Calculated properties

Compound	Symmetry	Theory	Remark	Result
SrLaFeWO6	P2_1/m	r2SCAN+U	-	formation energy from the elements -2.8 eV atom⁻¹
Ti4Cu9Zn3	Pm-3m	r2SCAN meta-GGA	-	shear modulus of elasticity 56 GPa; E-modulus 149 GPa
Y2SnBi	R-3m	r2SCAN meta-GGA	-	V/N 31 Å³ per atom
CaVO2	Fd-3m	r2SCAN meta-GGA	-	formation energy from the elements -2.7 eV atom⁻¹
Sc2Zr2Ta7C9	R-3m	r2SCAN meta-GGA	-	D_calc 10.90 g cm⁻³; signed distance to the hull of all other phases (positive above) 10 meV atom⁻¹; E_coh per atom 8.00 eV atom⁻¹; total DOS at the Fermi energy 0.21 per eV per atom
La3Rh2Pt	P2_1/m	r2SCAN meta-GGA	-	D_calc 9.00 g cm⁻³; signed distance to the hull of all other phases (positive above) 31 meV atom⁻¹; E_coh per atom 5.66 eV atom⁻¹; total DOS at the Fermi energy 0.43 per eV per atom
SrPrMn2As2N	I4mm	r2SCAN meta-GGA	4f moments left out	site magnetic moment (max.) 3.84 μB; magnetisation μ0M 0.00 T; absolute DOS spin polarization at EF 0.00 %; min(E_non-FM) − EFM -174 meV per magnetic atom
La3Ga2P	Cmmm	SCAN	-	formation energy from the elements -1.0 eV atom⁻¹